First-principles data

- otherwise clean Si(001)-2×1, with its top three layers of Ge, reaction Cl* + H* → HCl(g) (recombinative desorption) at the two atoms of one dimer (Ge-Cl and Ge-H), lateral cell area of 2.36 nm²: r²SCAN+rVV10 transition-state interatomic distance of the Cl–H bond made in the reaction 1.41 Å, transition-state interatomic distance of the Ge–H bond broken in the reaction 2.13 Å, transition-state interatomic distance of the Ge–Cl bond broken in the reaction 2.67 Å, ν_i(TS), lower bound 133 1/cm
- clean Ir(111) surface, etch step HCl(g) → Cl (on 1 Ir) + H (on 1 Ir) (HCl breaking its H-Cl bond), A = 1.02 nm² per surface cell: r²SCAN+rVV10 chlorine-hydrogen distance in the transition-state geometry, for the bond that breaks 1.37 Å, ω_imag at the TS, lower bound on its absolute value 185 1/cm